Computed values

With r²SCAN, we obtain for Mg4Pt3In (P4/mmm) a mass density of 9.835 g cm⁻³, a mean NN distance of 2.775 Å, a unit-cell parameter a of 4.222 Å, a c of 7.550 Å and a first-shell ⟨d⟩ at the Pt site of 2.886 Å.